Relaxed structures from a DFT study of Y at the coincidence interface of Cu(111) with O-terminated α-quartz SiO2(0001)

They can include metastable forms and reference structures, such as a clean host or a free molecule. Learned potentials proposed many of the starting structures, and made any amorphous part.

A periodic cell (Cu86O36Si15Y), relaxed in r2SCAN with the first 21 atoms held:
138
Lattice="7.585 4.3792 0 -7.585 4.3792 0 0.9284 1.6236 25.1475" pbc="T T T"
Si -5.202 5.273 21.644
Si -0.145 5.273 21.644
Si 4.911 5.273 21.644
O -0.626 3.957 22.442
O 4.431 3.957 22.442
O 1.903 8.336 22.442
O -5.014 6.44 22.781
O 0.042 6.44 22.781
O 5.099 6.44 22.781
Cu -2.304 3.803 23.806
Cu 2.752 3.803 23.806
Cu 0.224 8.182 23.806
Cu 0.218 3.717 24.172
Cu -6.228 5.935 24.248
Cu -3.625 5.899 24.156
Cu -1.172 5.935 24.248
Cu 1.432 5.899 24.156
Cu 3.885 5.936 24.248
Cu 6.489 5.899 24.156
Cu -2.31 8.096 24.172
Cu 2.747 8.097 24.172
Cu -2.039 1.367 1.003
Cu 0.512 1.389 1.019
Cu -3.315 3.525 0.975
Cu 1.742 3.526 0.973
Cu -4.57 5.745 1.003
Cu 0.488 5.746 1.006
Cu -2.015 5.767 1.017
Cu 3.041 5.766 1.017
Cu -0.787 7.904 0.975
Cu -5.825 3.541 1.066
Cu -0.768 3.542 1.067
Cu 4.29 3.541 1.063
Cu -2.039 2.792 3.072
Cu 0.507 2.798 3.094
Cu 3.017 2.792 3.066
Cu -5.823 4.988 3.075
Cu -3.294 4.975 3.057
Cu -0.765 4.991 3.077
Cu 1.763 4.978 3.06
Cu 4.294 4.988 3.068
Cu 6.822 4.979 3.061
Cu -2.022 7.173 3.092
Cu 0.486 7.174 3.075
Cu 3.033 7.171 3.091
Cu -0.759 2.037 5.124
Cu 1.775 2.037 5.138
Cu -4.554 4.222 5.132
Cu -2.027 4.221 5.124
Cu 0.502 4.236 5.142
Cu 3.032 4.223 5.114
Cu 5.564 4.229 5.131
Cu -3.293 6.405 5.116
Cu 1.755 6.414 5.123
Cu 4.3 6.409 5.136
Cu 0.502 8.606 5.135
Cu -0.76 6.417 5.151
Cu 0.519 1.285 7.177
Cu -3.28 3.456 7.197
Cu -0.755 3.47 7.187
Cu 1.777 3.477 7.194
Cu 4.302 3.452 7.152
Cu -4.544 5.64 7.196
Cu -2.023 5.638 7.176
Cu 0.498 5.669 7.232
Cu 3.022 5.655 7.152
Cu 5.582 5.662 7.191
Cu 1.766 7.84 7.19
Cu -0.748 7.853 7.217
Cu 4.283 4.889 9.14
Cu 0.508 2.72 9.229
Cu 3.054 2.693 9.224
Cu -5.835 4.879 9.234
Cu -2.03 7.054 9.194
Cu 3.027 7.063 9.216
Cu -1.988 2.713 9.281
Cu -3.267 4.879 9.273
Cu -0.778 4.878 9.262
Cu 1.772 4.93 9.268
Cu 6.871 4.932 9.269
Cu 0.524 7.115 9.339
Cu 5.533 4.137 11.096
Cu 1.776 1.917 11.175
Cu -4.598 4.127 11.177
Cu 3.04 4.118 11.247
Cu 0.512 4.173 11.238
Cu 4.328 6.246 11.161
Cu -0.795 6.306 11.229
Cu -3.294 6.305 11.343
Cu -0.732 1.96 11.407
Cu -2.038 4.091 11.429
Cu 1.775 6.317 11.439
Cu 0.43 8.48 11.51
Cu 3.768 7.357 13.2
Cu 1.68 3.183 13.267
O 0.036 2.294 13.357
O -3.316 6.147 13.393
O 2.118 6.566 13.439
O -0.168 8.446 13.603
O -2.222 3.774 13.668
Y -2.312 7.967 13.8
O 3.11 4.152 14.077
Si -2.732 5.072 14.438
Si 7.521 5.46 14.401
Si 2.413 5.514 14.619
O 6.015 5.391 15.213
O -1.496 5.926 15.178
O 1.04 5.146 15.372
O -6.453 5.584 15.469
O -3.851 4.81 15.569
O 3.5 6.133 15.672
Si -0.281 5.483 16.21
Si -5.168 5.246 16.387
Si 4.838 5.554 16.362
O 4.55 4.043 16.897
O -0.677 4.112 16.955
O -0.032 6.699 17.23
O -4.876 6.573 17.252
O 2.069 8.342 17.271
O 5.252 6.529 17.531
Si 3.588 3.308 18.015
Si -1.476 3.363 18.147
Si 0.911 7.655 18.148
O 2.604 4.41 18.664
O -0.047 8.825 18.709
O -2.501 4.422 18.772
O -3.08 6.976 19.133
O -0.476 2.675 19.205
O 1.695 6.819 19.269
Si 2.356 5.474 19.879
Si -2.651 5.597 19.875
Si 7.456 5.6 19.851
O -6.267 5.752 20.526
O -1.205 5.819 20.544
O 3.786 5.761 20.563
O 1.278 4.915 20.934
O -3.761 5.1 20.918
O 6.327 5.111 20.88

A periodic cell (Cu87O36Si15Y), relaxed in r2SCAN with the first 21 atoms held:
139
Lattice="7.585 4.3792 0 -7.585 4.3792 0 0.9284 1.6236 25.1475" pbc="T T T"
Si -5.202 5.273 21.644
Si -0.145 5.273 21.644
Si 4.911 5.273 21.644
O -0.626 3.957 22.442
O 4.431 3.957 22.442
O 1.903 8.336 22.442
O -5.014 6.44 22.781
O 0.042 6.44 22.781
O 5.099 6.44 22.781
Cu -2.304 3.803 23.806
Cu 2.752 3.803 23.806
Cu 0.224 8.182 23.806
Cu 0.218 3.717 24.172
Cu -6.228 5.935 24.248
Cu -3.625 5.899 24.156
Cu -1.172 5.935 24.248
Cu 1.432 5.899 24.156
Cu 3.885 5.936 24.248
Cu 6.489 5.899 24.156
Cu -2.31 8.096 24.172
Cu 2.747 8.097 24.172
Cu -2.063 1.437 0.984
Cu 0.5 1.453 0.997
Cu -3.333 3.596 0.976
Cu 1.725 3.596 0.979
Cu -4.59 5.815 0.982
Cu -2.026 5.832 0.999
Cu 0.466 5.814 0.984
Cu 3.03 5.831 0.999
Cu -0.804 7.975 0.978
Cu -5.838 3.605 1.054
Cu -0.781 3.605 1.055
Cu 4.276 3.605 1.058
Cu -0.803 0.728 3.033
Cu -2.079 2.923 3.047
Cu -5.857 5.113 3.04
Cu -3.328 5.109 3.033
Cu -0.796 5.111 3.046
Cu 1.731 5.105 3.035
Cu 4.259 5.113 3.049
Cu 0.453 7.297 3.047
Cu -4.585 2.919 3.07
Cu 0.473 2.918 3.073
Cu 2.983 2.917 3.052
Cu -2.055 7.297 3.079
Cu -0.831 2.222 5.081
Cu 1.719 2.212 5.105
Cu -4.612 4.418 5.088
Cu -2.077 4.417 5.092
Cu 0.456 4.41 5.102
Cu 2.983 4.401 5.094
Cu 5.503 4.412 5.107
Cu -3.345 6.594 5.099
Cu -0.803 6.591 5.109
Cu 1.709 6.591 5.086
Cu 4.244 6.598 5.104
Cu 0.441 8.787 5.081
Cu 0.41 1.52 7.101
Cu -3.356 3.725 7.123
Cu -0.829 3.713 7.13
Cu -2.077 5.91 7.149
Cu 2.966 5.878 7.12
Cu -0.833 8.077 7.149
Cu 1.686 8.082 7.11
Cu 1.72 3.694 7.151
Cu 4.234 3.694 7.162
Cu -4.614 5.901 7.169
Cu 0.451 5.886 7.175
Cu 5.48 5.897 7.166
Cu 0.433 3.003 9.139
Cu -5.961 5.204 9.107
Cu 2.938 7.363 9.092
Cu -2.119 3.027 9.175
Cu -3.317 5.228 9.194
Cu -0.858 5.185 9.199
Cu 1.724 5.171 9.213
Cu 4.187 5.165 9.209
Cu 6.73 5.184 9.186
Cu 0.417 7.388 9.195
Cu 2.984 3.002 9.276
Cu -2.116 7.406 9.253
Cu -4.682 4.494 10.967
Cu -0.789 2.326 11.136
Cu 0.386 4.497 11.14
Cu 4.117 6.679 11.127
Cu 1.683 2.234 11.181
Cu -0.842 6.641 11.185
Cu 1.666 6.683 11.201
Cu 5.444 4.605 11.277
Cu 0.384 8.849 11.291
Cu -2.156 4.432 11.366
Cu 2.915 4.47 11.411
Cu -3.34 6.671 11.413
Cu 5.457 6.626 13.064
Cu 0.848 3.393 13.229
Cu -1.313 7.833 13.284
O 2.53 4.219 13.371
O -2.701 4.185 13.515
Y -4.981 4.29 13.603
O 0.271 8.818 13.571
O -2.76 6.766 13.691
O 2.157 6.755 14.062
O -0.525 2.562 14.24
Si -2.377 5.431 14.503
Si 2.614 5.312 14.553
Si 7.597 5.53 14.747
O 4.165 5.455 15.091
O -0.909 5.52 15.154
O -6.006 5.674 15.273
O -3.576 5.149 15.643
O 1.62 4.848 15.773
O 6.636 4.932 15.894
Si 0.159 5.239 16.349
Si 5.127 5.286 16.384
Si -4.94 5.385 16.492
O -0.394 3.991 17.195
O 4.628 4.02 17.225
O 0.244 6.582 17.245
O 5.151 6.652 17.244
O 2.171 8.401 17.178
O -4.914 6.625 17.468
Si -1.526 3.302 18.113
Si 1.053 7.674 18.115
Si 3.571 3.35 18.231
O -2.521 4.443 18.689
O 0.033 8.779 18.696
O 2.542 4.453 18.766
O -0.728 2.505 19.26
O 1.862 6.958 19.303
O -3.164 6.97 19.358
Si -2.668 5.528 19.897
Si 7.431 5.505 19.88
Si 2.386 5.569 19.928
O -1.203 5.745 20.521
O -6.288 5.763 20.537
O 3.848 5.806 20.549
O -3.765 4.987 20.936
O 6.345 4.97 20.936
O 1.311 5.015 20.977

A periodic cell (Cu86O36Si15Y), relaxed in r2SCAN with the first 21 atoms held:
138
Lattice="7.585 4.3792 0 -7.585 4.3792 0 0.9284 1.6236 25.1475" pbc="T T T"
Si -5.202 5.273 21.644
Si -0.145 5.273 21.644
Si 4.911 5.273 21.644
O -0.626 3.957 22.442
O 4.431 3.957 22.442
O 1.903 8.336 22.442
O -5.014 6.44 22.781
O 0.042 6.44 22.781
O 5.099 6.44 22.781
Cu -2.304 3.803 23.806
Cu 2.752 3.803 23.806
Cu 0.224 8.182 23.806
Cu 0.218 3.717 24.172
Cu -6.228 5.935 24.248
Cu -3.625 5.899 24.156
Cu -1.172 5.935 24.248
Cu 1.432 5.899 24.156
Cu 3.885 5.936 24.248
Cu 6.489 5.899 24.156
Cu -2.31 8.096 24.172
Cu 2.747 8.097 24.172
Cu -2.071 1.428 0.993
Cu 0.491 1.442 1.012
Cu -3.339 3.588 0.985
Cu 1.719 3.587 0.984
Cu -4.599 5.806 0.998
Cu -2.041 5.82 1.016
Cu 0.456 5.805 0.992
Cu 3.019 5.825 1.011
Cu -0.813 7.966 0.983
Cu -5.848 3.597 1.067
Cu -0.789 3.596 1.065
Cu 4.266 3.597 1.067
Cu 1.713 5.092 3.05
Cu -2.091 2.907 3.071
Cu 0.461 2.9 3.092
Cu 2.967 2.903 3.077
Cu -5.873 5.094 3.07
Cu -3.348 5.09 3.065
Cu -0.816 5.092 3.068
Cu 4.241 5.101 3.064
Cu 6.766 5.089 3.051
Cu -2.078 7.281 3.098
Cu 0.431 7.28 3.067
Cu 2.982 7.287 3.095
Cu -0.84 2.192 5.113
Cu 1.702 2.184 5.142
Cu -4.638 4.396 5.145
Cu -2.106 4.391 5.134
Cu 0.433 4.386 5.121
Cu 2.957 4.392 5.118
Cu 5.474 4.392 5.123
Cu -3.376 6.568 5.144
Cu -0.845 6.562 5.136
Cu 1.677 6.574 5.113
Cu 4.221 6.585 5.134
Cu 0.416 8.759 5.114
Cu 0.412 1.471 7.161
Cu -3.395 3.706 7.198
Cu -0.854 3.676 7.155
Cu 1.696 3.667 7.167
Cu 4.193 3.674 7.183
Cu -2.144 5.866 7.224
Cu 0.397 5.856 7.191
Cu 2.928 5.882 7.156
Cu 5.456 5.876 7.181
Cu -0.882 8.041 7.162
Cu 1.653 8.059 7.172
Cu -4.649 5.863 7.273
Cu -2.154 3.004 9.206
Cu 0.416 2.955 9.155
Cu -0.92 5.133 9.235
Cu 1.677 5.138 9.2
Cu 6.699 5.15 9.187
Cu 4.149 5.157 9.209
Cu 0.361 7.353 9.197
Cu 2.895 7.385 9.204
Cu 2.957 2.98 9.317
Cu -5.942 5.128 9.297
Cu -2.171 7.364 9.279
Cu -3.443 5.165 9.456
Cu -0.816 2.285 11.144
Cu 4.105 6.663 11.138
Cu 1.668 2.241 11.208
Cu 0.369 4.446 11.166
Cu -0.873 6.591 11.193
Cu 1.615 6.632 11.15
Cu 5.4 4.594 11.275
Cu 0.298 8.807 11.266
Cu -2.131 4.397 11.419
Cu 2.889 4.482 11.394
Cu -3.342 6.718 11.484
Y -4.957 4.288 13.081
Cu 5.443 6.624 13.099
Cu 0.949 3.443 13.316
Cu -1.353 7.813 13.268
O 2.544 4.388 13.351
O 0.278 8.764 13.423
O -2.731 4.217 13.47
O -2.814 6.764 13.703
O 2.322 6.941 14.108
O -0.426 2.503 14.168
Si -2.376 5.429 14.507
Si 2.692 5.46 14.55
Si 7.709 5.455 14.642
O -0.843 5.509 15.029
O 4.271 5.488 15.031
O -5.853 5.544 15.064
O 6.737 4.888 15.806
O 1.683 4.979 15.751
O -3.386 5.153 15.772
Si 0.186 5.307 16.284
Si 5.234 5.275 16.326
Si -4.866 5.357 16.381
O 4.671 4.038 17.17
O -0.353 4.069 17.155
O 5.287 6.639 17.178
O 0.22 6.662 17.16
O 2.189 8.448 17.165
O 2.653 2.302 17.272
Si -1.449 3.315 18.072
Si 3.578 3.326 18.122
Si 1.068 7.695 18.07
O -2.486 4.379 18.703
O 2.575 4.413 18.74
O 0.046 8.774 18.696
O -0.638 2.524 19.212
O -3.18 6.892 19.231
O 1.871 6.914 19.222
Si -2.667 5.499 19.868
Si 2.389 5.54 19.888
Si 7.447 5.512 19.862
O -6.286 5.761 20.544
O -1.225 5.754 20.537
O 3.829 5.793 20.557
O -3.771 4.993 20.923
O 1.293 5.015 20.939
O 6.336 5.001 20.909

A periodic cell (Cu86O36Si15Y), relaxed in r2SCAN with the first 21 atoms held:
138
Lattice="7.585 4.3792 0 -7.585 4.3792 0 0.9284 1.6236 25.1475" pbc="T T T"
Si -5.202 5.273 21.644
Si -0.145 5.273 21.644
Si 4.911 5.273 21.644
O -0.626 3.957 22.442
O 4.431 3.957 22.442
O 1.903 8.336 22.442
O -5.014 6.44 22.781
O 0.042 6.44 22.781
O 5.099 6.44 22.781
Cu -2.304 3.803 23.806
Cu 2.752 3.803 23.806
Cu 0.224 8.182 23.806
Cu 0.218 3.717 24.172
Cu -6.228 5.935 24.248
Cu -3.625 5.899 24.156
Cu -1.172 5.935 24.248
Cu 1.432 5.899 24.156
Cu 3.885 5.936 24.248
Cu 6.489 5.899 24.156
Cu -2.31 8.096 24.172
Cu 2.747 8.097 24.172
Cu -2.036 1.43 0.993
Cu 0.525 1.446 0.998
Cu -3.308 3.591 0.985
Cu 1.747 3.588 0.982
Cu -4.562 5.808 0.994
Cu -2.002 5.828 1
Cu 0.494 5.807 0.991
Cu 3.055 5.827 1
Cu -0.781 7.97 0.982
Cu -5.814 3.599 1.056
Cu -0.759 3.599 1.059
Cu 4.297 3.601 1.062
Cu -0.754 0.716 3.046
Cu -5.806 5.098 3.049
Cu 1.779 5.091 3.045
Cu -4.535 2.91 3.079
Cu -2.028 2.909 3.065
Cu 0.518 2.901 3.078
Cu 3.031 2.908 3.066
Cu -3.275 5.1 3.052
Cu -0.75 5.099 3.053
Cu 4.304 5.105 3.06
Cu -2.009 7.29 3.081
Cu 0.501 7.284 3.053
Cu -0.755 2.195 5.112
Cu 1.792 2.187 5.112
Cu -4.529 4.4 5.109
Cu -2 4.395 5.113
Cu 0.521 4.377 5.105
Cu 3.053 4.39 5.115
Cu 5.567 4.401 5.12
Cu -3.269 6.589 5.117
Cu -0.739 6.574 5.107
Cu 1.782 6.572 5.094
Cu 4.315 6.586 5.128
Cu 0.519 8.764 5.092
Cu 0.527 1.479 7.13
Cu 1.812 3.658 7.15
Cu 0.529 5.841 7.14
Cu -0.749 8.055 7.135
Cu 1.8 8.059 7.121
Cu -3.243 3.709 7.171
Cu -0.74 3.665 7.177
Cu 4.32 3.698 7.21
Cu -4.5 5.887 7.183
Cu -1.992 5.879 7.165
Cu 3.06 5.871 7.153
Cu 5.558 5.886 7.205
Cu 0.543 7.331 9.116
Cu 3.101 7.369 9.146
Cu 0.567 2.939 9.162
Cu -0.739 5.14 9.208
Cu 1.825 5.121 9.162
Cu -5.762 5.156 9.152
Cu 6.84 5.16 9.154
Cu -1.992 7.349 9.232
Cu -2.024 2.978 9.314
Cu 3.108 2.98 9.318
Cu -3.222 5.195 9.281
Cu 4.272 5.203 9.326
Cu 0.56 4.425 11.135
Cu 1.894 6.583 11.058
Cu 0.526 8.817 11.121
Cu -0.624 2.238 11.178
Cu 1.839 2.158 11.235
Cu -4.497 4.408 11.171
Cu 5.615 4.497 11.178
Cu -0.618 6.637 11.182
Cu -1.918 4.474 11.332
Cu 3.051 4.41 11.432
Cu -3.179 6.671 11.452
Cu 1.682 7.942 12.938
Y 4.76 6.588 13.193
Cu 0.762 3.232 13.253
O -2.482 4.258 13.3
Cu -1.422 7.724 13.268
O 2.32 4.318 13.39
O -3.002 6.775 13.545
O -0.714 2.188 13.972
O 0.142 8.385 14.007
O 2.731 6.84 14.086
Si -2.583 5.46 14.383
Si 2.53 5.332 14.623
Si 7.567 5.373 14.827
O 4.137 5.202 15.147
O -1.114 5.669 15.085
O 1.447 1.508 15.282
O -3.641 5.064 15.552
O 1.419 5.073 15.753
O 6.612 5.035 16.087
Si -5.037 5.312 16.328
Si -0.097 5.325 16.301
Si 5.073 5.196 16.508
O -0.617 3.968 17.001
O 1.981 8.322 16.968
O 4.615 3.91 17.319
O -0.004 6.563 17.326
O 4.958 6.595 17.31
O -4.872 6.443 17.455
Si -1.614 3.256 18.065
Si 0.988 7.623 18.051
Si 3.515 3.2 18.257
O -2.548 4.39 18.731
O 2.48 4.313 18.772
O 0.06 8.726 18.759
O -0.69 2.474 19.132
O 1.913 6.865 19.131
O -3.234 6.898 19.436
Si -2.683 5.47 19.934
Si 2.385 5.508 19.866
Si 7.451 5.514 19.861
O -1.217 5.729 20.533
O 3.84 5.748 20.518
O -6.275 5.791 20.536
O 6.357 5.031 20.938
O -3.756 4.918 20.993
O 1.302 5.047 20.957

A periodic cell (Cu87O36Si15Y), relaxed in r2SCAN with the first 21 atoms held:
139
Lattice="7.585 4.3792 0 -7.585 4.3792 0 0.9284 1.6236 25.1475" pbc="T T T"
Si -5.202 5.273 21.644
Si -0.145 5.273 21.644
Si 4.911 5.273 21.644
O -0.626 3.957 22.442
O 4.431 3.957 22.442
O 1.903 8.336 22.442
O -5.014 6.44 22.781
O 0.042 6.44 22.781
O 5.099 6.44 22.781
Cu -2.304 3.803 23.806
Cu 2.752 3.803 23.806
Cu 0.224 8.182 23.806
Cu 0.218 3.717 24.172
Cu -6.228 5.935 24.248
Cu -3.625 5.899 24.156
Cu -1.172 5.935 24.248
Cu 1.432 5.899 24.156
Cu 3.885 5.936 24.248
Cu 6.489 5.899 24.156
Cu -2.31 8.096 24.172
Cu 2.747 8.097 24.172
Cu -2.049 1.428 0.981
Cu 0.514 1.448 0.992
Cu -3.323 3.589 0.973
Cu -0.772 3.599 1.049
Cu 1.736 3.589 0.973
Cu -4.579 5.809 0.98
Cu -2.016 5.825 0.994
Cu 0.479 5.808 0.984
Cu 3.042 5.826 0.996
Cu -0.792 7.967 0.976
Cu -5.828 3.598 1.054
Cu 4.287 3.599 1.05
Cu -0.773 0.713 3.027
Cu -2.057 2.906 3.04
Cu 3.005 2.909 3.041
Cu -5.835 5.101 3.037
Cu -3.311 5.095 3.025
Cu -0.778 5.1 3.038
Cu 1.754 5.096 3.032
Cu 4.286 5.098 3.038
Cu -4.563 2.906 3.068
Cu 0.494 2.91 3.059
Cu -2.031 7.282 3.066
Cu 0.478 7.282 3.051
Cu -0.788 2.199 5.066
Cu 1.75 2.204 5.084
Cu -4.586 4.394 5.089
Cu -2.06 4.392 5.07
Cu 0.481 4.401 5.083
Cu 3.023 4.395 5.082
Cu 5.553 4.386 5.087
Cu -3.316 6.578 5.078
Cu -0.773 6.569 5.106
Cu 1.747 6.572 5.097
Cu 4.278 6.57 5.095
Cu 0.488 8.763 5.085
Cu 0.476 1.489 7.091
Cu -3.337 3.674 7.116
Cu -0.803 3.694 7.087
Cu 1.758 3.709 7.105
Cu 4.294 3.683 7.122
Cu -4.589 5.88 7.136
Cu -2.055 5.867 7.118
Cu 5.546 5.857 7.13
Cu -0.755 8.039 7.148
Cu 0.496 5.873 7.183
Cu 3.017 5.867 7.155
Cu 1.74 8.038 7.151
Cu -2.072 2.977 9.112
Cu 0.466 3.005 9.05
Cu 3.023 3.022 9.139
Cu -5.889 5.127 9.134
Cu -3.333 5.162 9.144
Cu 6.827 5.132 9.158
Cu -0.797 5.166 9.159
Cu 4.269 5.161 9.189
Cu -2.027 7.332 9.157
Cu 2.988 7.347 9.223
Cu 1.769 5.193 9.267
Cu 0.508 7.348 9.329
Cu -0.778 2.244 11.05
Cu 1.697 2.26 10.979
Cu 5.522 4.442 11.131
Cu -2.099 4.449 11.177
Cu 0.468 4.437 11.156
Cu -4.625 4.538 11.167
Cu -0.808 6.573 11.235
Cu 4.307 6.645 11.166
Cu -3.31 6.651 11.17
Cu 3.017 4.458 11.334
Cu 0.438 8.852 11.446
Cu 1.77 6.691 11.485
Cu -0.798 3.563 12.98
Cu -3.989 3.448 13.239
Cu -1.751 7.7 13.271
O 2.684 4.421 13.386
O -0.224 8.806 13.422
Y 2.295 2.399 13.584
O 2.024 6.903 13.624
O -2.397 4.123 13.907
O -3.154 6.691 14.119
O 0.181 2.543 14.278
Si 2.51 5.612 14.459
Si 7.571 5.377 14.7
Si -2.502 5.407 14.858
O 3.96 5.854 15.181
O -6.007 5.193 15.26
O -1.027 5.843 15.331
O 1.479 5.111 15.624
O 6.457 5.066 15.811
O -3.494 5 16.076
Si 0.072 5.316 16.392
Si 4.961 5.382 16.364
Si -5.011 5.164 16.573
O -0.473 3.944 17.045
O 4.397 4.015 17.011
O 2.471 2.201 17.35
O 5.098 6.58 17.426
O 2.157 8.259 17.405
O 0.189 6.471 17.501
Si -1.507 3.287 18.114
Si 3.439 3.289 18.095
Si 0.992 7.601 18.308
O -2.454 4.422 18.745
O 2.479 4.415 18.74
O -0.031 8.757 18.756
O -0.615 2.553 19.235
O -3.207 6.92 19.173
O 1.777 6.914 19.52
Si 7.441 5.537 19.891
Si -2.658 5.56 19.874
Si 2.362 5.48 19.962
O 3.84 5.732 20.532
O -6.268 5.758 20.527
O -1.209 5.815 20.543
O -3.755 5.045 20.932
O 1.307 4.898 21.02
O 6.359 5.031 20.96

A periodic cell (Cu86O36Si15Y), relaxed in r2SCAN with the first 21 atoms held:
138
Lattice="7.585 4.3792 0 -7.585 4.3792 0 0.9284 1.6236 25.1475" pbc="T T T"
Si -5.202 5.273 21.644
Si -0.145 5.273 21.644
Si 4.911 5.273 21.644
O -0.626 3.957 22.442
O 4.431 3.957 22.442
O 1.903 8.336 22.442
O -5.014 6.44 22.781
O 0.042 6.44 22.781
O 5.099 6.44 22.781
Cu -2.304 3.803 23.806
Cu 2.752 3.803 23.806
Cu 0.224 8.182 23.806
Cu 0.218 3.717 24.172
Cu -6.228 5.935 24.248
Cu -3.625 5.899 24.156
Cu -1.172 5.935 24.248
Cu 1.432 5.899 24.156
Cu 3.885 5.936 24.248
Cu 6.489 5.899 24.156
Cu -2.31 8.096 24.172
Cu 2.747 8.097 24.172
Cu -2.045 1.4 1.005
Cu 0.51 1.419 1.013
Cu -3.321 3.562 0.979
Cu 1.74 3.552 0.979
Cu -4.57 5.779 1.002
Cu -2.015 5.797 1.019
Cu 0.484 5.776 1.005
Cu 3.042 5.796 1.017
Cu -0.785 7.94 0.981
Cu -5.825 3.569 1.065
Cu -0.769 3.574 1.071
Cu 4.289 3.574 1.071
Cu -2.061 2.864 3.067
Cu 0.5 2.853 3.095
Cu 3.018 2.853 3.077
Cu -5.824 5.048 3.06
Cu -3.293 5.044 3.064
Cu -0.766 5.047 3.091
Cu 1.761 5.02 3.052
Cu 4.29 5.049 3.091
Cu 6.813 5.044 3.062
Cu -2.008 7.244 3.089
Cu 0.486 7.227 3.074
Cu 3.029 7.231 3.094
Cu -0.816 2.147 5.091
Cu 1.765 2.125 5.126
Cu -4.558 4.32 5.118
Cu -3.259 6.528 5.1
Cu 1.753 6.452 5.089
Cu 0.492 8.693 5.107
Cu -2.045 4.325 5.157
Cu 0.496 4.3 5.164
Cu 3.025 4.3 5.155
Cu 5.562 4.328 5.167
Cu -0.753 6.507 5.173
Cu 4.275 6.513 5.17
Cu 0.415 1.443 7.078
Cu -4.474 5.819 7.109
Cu 1.766 7.869 7.076
Cu -0.797 3.593 7.211
Cu 4.312 3.593 7.223
Cu 0.507 5.738 7.237
Cu 3.021 5.74 7.209
Cu -2.009 5.785 7.222
Cu 5.527 5.798 7.238
Cu 1.774 3.541 7.264
Cu -3.323 3.614 7.268
Cu -0.724 7.985 7.258
Cu 0.424 2.939 9.297
Y -5.849 5.023 9.276
Cu -0.781 5.028 9.298
Cu 1.791 5.029 9.346
Cu 4.271 5.031 9.299
Cu 6.696 5.086 9.335
Cu 0.473 7.102 9.344
Cu 3.071 7.12 9.295
Cu -2.021 7.234 9.277
Cu -2.024 2.883 9.355
Cu 3.11 2.945 9.404
Cu -3.166 5.067 9.405
Cu 0.491 4.349 11.289
Cu 5.532 4.311 11.285
Cu -0.78 6.471 11.292
Cu 4.328 6.468 11.294
Cu 1.797 2.147 11.437
Cu -4.498 4.321 11.426
Cu -0.71 2.1 11.477
Cu -1.99 4.285 11.52
Cu 3.029 4.335 11.509
Cu -3.292 6.508 11.508
Cu 1.785 6.552 11.467
Cu 0.459 8.64 11.638
Cu 0.965 3.251 13.429
Cu 3.699 7.53 13.434
Cu -1.482 7.588 13.386
O -0.544 2.234 13.528
O -2.372 4.143 13.521
O 2.562 4.111 13.491
O -3.055 6.676 13.532
O 2.092 6.669 13.498
O 0.095 8.443 13.623
Si -2.668 5.416 14.47
Si 2.385 5.398 14.451
Si 7.44 5.388 14.507
O 3.762 5.745 15.246
O 1.229 1.438 15.268
O -1.323 5.827 15.285
O -3.843 5.034 15.517
O 1.203 5.083 15.513
O 6.294 5.075 15.603
Si -5.223 5.313 16.308
Si -0.178 5.326 16.313
Si 4.883 5.315 16.334
O -0.632 3.92 16.96
O 4.44 3.922 17.005
O 1.898 8.297 16.967
O -5.02 6.47 17.406
O 0.022 6.474 17.421
O 5.032 6.508 17.405
Si -1.58 3.231 18.083
Si 3.483 3.221 18.107
Si 0.961 7.603 18.093
O -2.514 4.372 18.732
O 2.522 4.351 18.736
O 0.012 8.732 18.74
O -0.629 2.514 19.169
O -3.161 6.907 19.213
O 1.916 6.903 19.186
Si -2.668 5.515 19.872
Si 2.389 5.512 19.862
Si 7.446 5.515 19.861
O -6.284 5.765 20.541
O -1.228 5.764 20.546
O 3.83 5.755 20.538
O -3.766 5.014 20.936
O 1.29 5.028 20.933
O 6.348 5.031 20.933
